Computed values

Q: What does RPBE on rescaled r2SCAN geometries give for a free-standing (10-10) nanofilm (thickness 1.27 nm) of Ti (space group P6_3/mmc) (10 atomic layers, both faces Ti-terminated and cut 0.85 Å above the next layer, 300 K, current along [1-210]) (remark: not checked against measurements; functionals differ widely on its moments)?
A: The G_ball/W is 11.1 G₀/nm, the Sharvin conductance per unit area is 0.670 ×10¹⁵ S/m², the per-area ballistic conductance ratio (G/A)/(G/A)_bulk is 1.08, the (σ/τ)/(σ/τ)_bulk at equal constant τ is 0.862 and the majority-spin ballistic conductance fraction G_maj/(G_maj + G_min) is 57 %.

Task: estimate the HISS result for a N atom occupying an O lattice site (NO) in rutile SnO2 (space group P4_2/mnm) (net spin 1 μB at charge 0 and 0 μB at charge -1) (remark: this method missed its lab check).
Answer: E(0/-) - E_VBM 3.26 eV and E_CBM - E(0/-) 0.79 eV